Computed values

When Sc-doped wurtzite GaN with Sc on 41.7% of cation sites, filling adjacent (0001) planes one after another (stress-free, Ga28Sc20N48 cell, single domain) is calculated with LDA (remark: not checked against measurements), the piezoelectric modulus e33 is 1.15 C m⁻², the piezoelectric modulus e31 is -0.40 C m⁻², the piezoelectric modulus e15 is -0.35 C m⁻² and the e31,eff of a substrate-clamped thin film is -0.95 C m⁻².
When the gas-phase dissociative ionization e⁻ + IrMe(CO) → IrMe⁺ + CO + 2 e⁻ is calculated with ωB97M-V//ωB97X-D3(BJ) (remark: not checked against measurements; unsure, as CCSD(T) disagrees; includes a large, rough spin-orbit shift), the thermochemical threshold E_th(0 K) is 10.18 eV.
We ran r2SCAN on sulfur at a Σ3 (112)[1-10] symmetrical tilt grain boundary in face-centered cubic rhodium (interstitial, 1.41 solute atoms per nm²) and found that its minimum S-Rh distance is 2.18 Å, its sulfur solute charge by Bader partitioning is -0.33 e and its normal expansion relative to the clean grain boundary is 0.15 Å.
We ran r²SCAN-D4//ωB97X-D3(BJ) on the removal of one chlorine atom from an isolated PF2Cl molecule to leave PF2 (remark: not checked against measurements) and found that its bond dissociation energy at 0 K is 3.68 eV.
We ran r²SCAN + Boltzmann transport on L12 Al3Li(111) under a thin melt-quenched TiN layer (layer of 43 atoms per nm², mean of 2 samples, 111 Å² surface cell) (remark: this method missed its lab check on pure metals; a learned potential made the layer; so thin a layer can crystallize, which makes the result depend on the cell) and found that its drift-momentum loss fraction 1 − p on electron scattering (specular = 0) is 0.898 and its Δρ·d per surface, thick-film limit is 13.01 μΩ cm nm.
When the gas-phase reaction Hf(NMe2)3(Me-amd) → Hf(NMe2)3 + Me-amd (Me-amd: N,N'-dimethylacetamidinato) is calculated with CCSD(T)//PBE0-D3(BJ) (remark: not checked against measurements; the program warned about an electronic state), the bond dissociation energy at 298 K (as an enthalpy) is 495.8 kJ/mol.
When Y(Hf) substitutional point defect at the 180° domain wall with (100) wall plane in FE orthorhombic Pca2_1 HfO2 (with the tetragonal pattern reversed and the polar layers in register, charge -1, defect at (0, 0, 0) of the non-polar parent's cell, one defect per 51 Å² of wall, wall moving with oxygen crossing the cation plane) is calculated with r²SCAN on r²SCAN+rVV10 geometries (remark: not checked against measurements; uncorrected for its images' field, which can attract the wall), the activation energy of the single wall step that crosses the defect, taken in the easier direction is 0.045 eV, the energy barrier for the domain wall to step through the defect in the harder direction is 0.225 eV, the E_a for domain-wall motion past the defect (overall, easy direction) is 0.264 eV and the largest overall uphill energy for the domain wall to get past the defect, harder of the two directions is 0.274 eV.
When monoclinic P21/c Hf0.5Zr0.5O2 (clamped to the polar phase's (001) plane at +1% biaxial strain, in its own lowest orientation, one quasi-random Hf16Zr16O64 cell) is calculated with r2SCAN (remark: not checked against measurements), the energy difference from the polar Pca2_1 film, E − E_film(Pca2_1) is -50.4 meV per formula unit.
When Co(acac)2 adsorbed on Al/Co-terminated CoAl(110) precovered with 4.4 C2H5 per nm² (1.6 nm² cell, acac: acetylacetonate) is calculated with rev-vdW-DF2, the longest carbon-carbon bond length in the adsorbate is 1.51 Å, the Co–O bond distance in the adsorbate is 1.84 Å and the C–O bond distance in the adsorbate is 1.29 Å.
We ran r²SCAN+rVV10 on the VN/AlN/VN stack in short circuit ((0001)-oriented wurtzite film, V-terminated (111) electrodes) (8 cation planes thick, rock-salt VN strained to fit the film, abrupt single-domain model, planes counted from the interface that the polarization points away from) (remark: not checked against measurements; the electrode is strained by up to 5.6%; an electrode reconstructed) and found that its local cation–anion polar displacement normal to the interface at cation plane 7 is 0.61 Å and its local cation–anion polar displacement normal to the interface at cation plane 8 is 0.64 Å.
We ran HSE06-D3(BJ)//r²SCAN+rVV10 on hexanethiol adsorbed on amorphous Si3N4 surface with 4.3 NH2 nm⁻² and 4.3 NH nm⁻² (1.16 nm² cell) (remark: not checked against measurements; one patch of a glass that a learned potential made; the slab has a lower form) and found that its energy change on adsorption of the intact molecule (negative if bound) is -1.02 eV.
We ran ωB97X-D3(BJ) on gaseous InF3(PMe3)⁻ (doublet, anion of: trifluoro(trimethylphosphine)indium) and found that its shortest center-to-ligand In-F distance is 2.085 Å, its center-to-ligand d_max(In–F) is 2.097 Å, its In–P interatomic distance is 2.683 Å, its min ∠F-In-F is 114 deg, its widest F–In–F angle is 116 deg and its smallest F–In–P bond angle is 75 deg.
We ran ωB97X-D3(BJ) on gaseous SnMe3(OCH2CF3)⁺ (doublet, cation of: trimethyl(2,2,2-trifluoroethoxo)tin) and found that its widest C–Sn–O angle is 114 deg.
When Mg on Si's site next to interstitial H in 4H-SiC in P63mc (4H polytype, charge 0, C1 but nearly Cs symmetry, local vibrational mode: the 3rd highest of 3, in a phonon gap) is calculated with r2SCAN (remark: less sure, as it changed much in a smaller cell), the KE(defect H)/KE(mode) is 0.36, the largest single-atom fractional contribution to the kinetic energy of the mode among 3 nearby carbon atoms is 0.10, the normalized kinetic energy distribution (KED) weight of the C atom contributing 2nd most to the mode out of 3 nearby is 0.10, the kinetic energy distribution (KED) fraction for one magnesium atom 1.74 Å from the defect's hydrogen is 0.04, the fraction of the mode's kinetic energy on a nearby C atom (3rd largest contribution among 3 such atoms) is 0.03 and the angle between the c axis and the displacement of the defect H atom is 89 deg.
We ran r²SCAN molecular dynamics on the recoil ejection of F from the surface of initially bare TiN(100), then modified (N replaced by 3 F: 5.6 per nm²) (kick along the outward normal to the F atom, which has 1 F-Ti bond to the surface and lies 0.02 Å below the highest atom, 0.71 nm² cell at 0 K, one trajectory after a recoil of 8.328 eV) (remark: the fragment may still share charge with the slab where its flight was stopped) and found that its F kinetic energy perpendicular to the surface at 5.93 fs is 7.69 eV, its F kinetic energy perpendicular to the surface at 12.25 fs is 6.30 eV, its F kinetic energy perpendicular to the surface at 18 fs is 5.09 eV, its F kinetic energy perpendicular to the surface at 25.59 fs is 3.89 eV, its F kinetic energy perpendicular to the surface at 33.98 fs is 3.02 eV and its F kinetic energy perpendicular to the surface at 44.7 fs is 2.41 eV.
When gaseous SiOF2 (name: difluorooxosilicon) is calculated with binary-encounter-Bethe (BEB) theory on Hartree-Fock orbitals with an ωB97M-V threshold (remark: not checked against measurements), the electron energy at which the ionization cross section peaks is 104 eV.
We ran transition-state theory on optB88-vdW//r²SCAN+rVV10 on tetrakis(tert-butoxo)hafnium adsorbed on a full inhibitor layer of 3-hexyne (bound by hexyne → C6H9* + ½ H2; 2.7 per nm²) on bare (111) face of copper (1.48 nm² cell) (remark: not checked against measurements; the inhibitors move aside, over an unknown barrier; with estimated vibrations) and found that its Arrhenius E_des for intact molecular desorption at 250 °C is 1.27 eV, its log10 of the rate constant for non-dissociative desorption in s⁻¹ at 150 °C is 5.7, its log10 of the rate constant for non-dissociative desorption in s⁻¹ at 250 °C is 8.6 and its log10 of the rate constant for non-dissociative desorption in s⁻¹ at 350 °C is 10.6.
When an O atom (bonded to 1 In and 2 Ga; 2.30 Å from the defect) at an O vacancy holding two H (charge 0; as two H on metals; the missing O was bonded to 3 In and 1 Ga; nearest metals Ga at 1.7 Å, In at 2.1 Å, In at 2.3 Å, In at 2.6 Å and Zn at 3.4 Å) in glassy InGaZnO4 is calculated with LAK on r²SCAN geometries (remark: such values missed their lab check; a learned potential made the glass), the NQCC C_Q for ¹⁷O is 5.91 MHz.
We ran optB88-vdW//r²SCAN+rVV10 on the reaction Ru(tmm)(CO)3 → Ru(tmm)(CO)2* + CO (Ru(tmm)(CO)3 = tricarbonyl(trimethylenemethane)ruthenium) at a full inhibitor layer of butylphosphonic acid (bound by BuPO3H2 + OH* → PC4H10O3* + H2O; 3.4 per nm²) on a-SiO2 with a surface OH coverage of 4.1 per nm² (1.45 nm² cell) (remark: not checked against measurements; from a constrained structure, not a true saddle; one patch of a glass that a learned potential made; the slab has a lower form) and found that its energy of the transition state with respect to the separated reactants is 2.84 eV, its activation barrier from the adsorbed state is 3.81 eV and its shift of the transition-state energy by the inhibitor, inhibited less uninhibited surface, each at its best site is 2.13 eV.
When an H atom (of a hydroxyl; nearest O at 1.035 and 1.46 Å; its O has Ga at 1.83 Å (which has 4 O), Zn at 2.00 Å (4 O)) at interstitial H (charge +1; as a hydroxyl; nearest metals Ga at 2.3 Å, Zn at 2.3 Å, Ga at 2.4 Å, Ga at 2.6 Å and Zn at 2.8 Å) in non-crystalline Ga-Zn oxide of metal composition Ga:Zn = 1:1 is calculated with LAK on r²SCAN geometries (remark: such values missed their lab check, which had only other elements; a learned potential made the glass), the ²H NMR quadrupolar coupling parameter C_Q is 0.116 MHz and the EFG tensor asymmetry is 0.10.
We ran PBEsol on C at the coincidence interface of Rh(111) with N-terminated WC-type TaN(0001) (one solute atom per 1.00 nm², matched at 16:13 surface cells, rotated by 13.9°, TaN strained by 1.5% and 1.5%) (remark: the same calculation in r2SCAN missed its lab check; an idealized interface, with no sites tried inside the TaN; the fracture surfaces are metastable) and found that its Δ(2γ_int) per solute atom in the Rice-Wang model, solute on the Rh fracture surface (negative = embrittling) is -0.59 eV.
We ran RPBE on cobalt substituting for aluminum at the Σ5 (310)[001] symmetric tilt grain boundary in θ-CuAl2 (one solute atom per 0.91 nm²) (remark: not checked against measurements) and found that its E_seg,min (from a substitutional site in bulk CuAl2, negative if bound) is -1.02 eV.
When one impact of a neutral 6.8 eV Xe atom on bare Pt(111) (incident at 30° from the normal, on a line that passes 1.53 Å from Pt at the top and 1.72 Å from Pt at the top, slab at 0 K) is calculated with r²SCAN molecular dynamics (remark: one trajectory, not a mean), the end-of-run kinetic energy of the non-escaping atoms at t = 417 fs is 1.30 eV, the ΔE_pot at end of run (417 fs) is 1.60 eV and the cumulative energy removed by heat-bath damping at the end of the run (t = 417 fs) is 1.04 eV.
When an ordered monolayer of the alkyne C10H18 (R-C≡CH → RCC* + ½ H2, R = octyl) on Co(0001) (clean surface) (4.76 molecules per nm², 1 per cell) is calculated with rev-vdW-DF2 (remark: not checked against measurements), the average reaction energy per adsorbate (uncoated surface and gas as reference, negative = favourable) is -2.66 eV, the area-normalized reaction energy with respect to the uncoated substrate and the vapor (negative values favorable) is -12.7 eV/nm² and the work function of the bare surface is 5.22 eV.
We ran r²SCAN ΔSCF on a Ga atom (with a share of the trapped electrons; neighbours O at 1.91, 1.98, 2.00 and 2.13 Å; nearest metal Ga at 2.67 Å; 1.66 Å from the defect) at an O vacancy (charge 0; the missing O was bonded to 1 In and 2 Ga; nearest metals Ga at 1.3 Å, Ga at 1.7 Å, In at 2.5 Å, Ga at 3.1 Å and Ga at 3.4 Å) in a-InGaZnO (In:Ga:Zn = 1:4:1) (remark: not checked against measurements; a learned potential made the glass) and found that its E_B(Ga 2p) − ⟨E_B(Ga 2p, defect-free film)⟩ is -0.24 eV.
We ran r²SCAN+SOC on SrCu2Sb2 in P4/nmm, no. 129 (r2SCAN structure) and found that its ⟨v_F⟩ is 8.29 ×10⁵ m/s.
We ran LAK on r²SCAN geometries on a Ga atom (bonded to 5 O at 1.85 to 2.19 Å) in a-InGaZnO (In:Ga:Zn = 2:3:1) (defect-free, quenched sample 2) (remark: such values missed their lab check; a learned potential made the glass) and found that its ⁷¹Ga NMR quadrupolar coupling parameter C_Q is 8.0 MHz.
When gaseous Sn(NMe2)3 (name: tris(dimethylamido)tin) is calculated with ωB97M-V without VV10//ωB97X-D3(BJ), the magnitude of the dipole moment is 0.69 D.
We ran PBEsol on w-Al0.75Sc0.25N:B with B at 8.33% of cation sites ((0001) film at +1% biaxial strain, one quasi-random Al32Sc12B4N48 cell) (remark: not checked against measurements) and found that its cell parameter a is 3.243 Å and its c is 4.894 Å.
When the gas-phase ligand exchange TiF4 + SiH(CH3)3 → TiHF3 + SiF(CH3)3 is calculated with transition-state theory with Eckart tunneling on r²SCAN-D4//ωB97X-D3(BJ) (remark: not checked against measurements), the log₁₀ of the second-order rate constant (cm³ molecule⁻¹ s⁻¹) in the infinite-pressure limit at 100 °C is -26.1, the log₁₀ of the second-order rate constant (cm³ molecule⁻¹ s⁻¹) in the infinite-pressure limit at 200 °C is -23.5, the log₁₀ of the second-order rate constant (cm³ molecule⁻¹ s⁻¹) in the infinite-pressure limit at 300 °C is -21.9 and the log₁₀ of the second-order rate constant (cm³ molecule⁻¹ s⁻¹) in the infinite-pressure limit at 400 °C is -20.7.
We ran LAK ΔSCF on r²SCAN geometries on an In atom (neighbours O at 2.13, 2.13, 2.14 and 2.22 Å; H at 1.75 Å; nearest metal In at 3.31 Å; 1.75 Å from the defect) at interstitial H (charge -1; as H on metal; nearest metals In at 1.8 Å, Ga at 2.7 Å, In at 2.9 Å, Ga at 3.3 Å and Ga at 3.7 Å) in a-InGaZnO (In:Ga:Zn = 2:2:1) (remark: not checked against measurements; a learned potential made the glass; usually not the lowest form at this charge; includes a lasting rearrangement of the glass; without the cell's charged background, about 0.2 eV higher per unit of positive charge) and found that its E_B(In 3d) − ⟨E_B(In 3d, defect-free film)⟩ is -0.66 eV.
We ran r²SCAN+rVV10 on the reaction GeCl2(g) → GeCl2* (addition to dangling bonds; the Ge atom bridges the two sites) at the two atoms of the upper terrace's last dimer (bare Si and bare Si) on stepped Si(001)-(2×1) with rebonded SB steps, H-terminated except at the reaction site (4.73 nm² cell) (remark: this method missed its lab check on barriers; a lower path may exist) and found that its activation energy from the adsorbed state is 0.34 eV, its E_TS − E(separated reactants) is -1.05 eV and its barrier for the reverse reaction is 0.86 eV.